DFT results

[r2SCAN] V_O defect in the interface region of a-SiO2 on a-InGaZnO4, d_int = 6.3 Å (in a-InGaZnO4, from interface #2) (remark: one site in one model; one charge is only metastable; the glass itself may hold the carrier; an unsure charge correction; a lower structure may be missing; the same calculation in HSE06 missed its lab check): +2/0 CTL referenced to the VBM of amorphous InGaZnO4 = 2.16 eV
[PBEsol] polar orthorhombic ZrO2 (space group 29) with cation-site Sr at 3.12% and compensating O vacancies on 1.56% of the O sublattice, (001) film, biaxial strain ε = +1%, one quasi-random cation arrangement in a Zr31SrO63 cell (remark: not checked against measurements): direction-averaged clamped-strain static permittivity = 27.8, clamped out-of-plane dielectric constant of the film (static) = 29.4, one third of the trace of the optical dielectric tensor = 5.44, static dielectric constant along the long a axis at fixed strain = 23.7, static dielectric tensor component ε22 at constant strain = 30.3, εc at fixed strain (static, polar axis) = 29.4